At the rev-vdW-DF2//r2SCAN+rVV10 level, the reaction F* + RuO4 → RuO4F* (bound by one of its O in the place of that F) on amorphous SiO<sub>2</sub> with 4.1 × 10¹⁴ F atoms/cm² (1.45 nm² cell) (remark: r2SCAN+rVV10 missed its lab check on barriers; one patch of a glass that a learned potential made; the saddle may be that of another motion; the slab has a lower form) shows an activation barrier (from the adsorbed state) of 1.54 eV and a transition-state energy (relative to the separated reactants) of 1.14 eV.